compound  space group  method  remark  energy of mixing from NaCuHf2Se5 and LiCuHf2Se5 in the Cmcm structure [meV/atom]
Cu2Hf4LiNaSe10  Amm2, orthorhombic  HSE06  doubtful: it includes the strain energy of another functional's geometry  0.602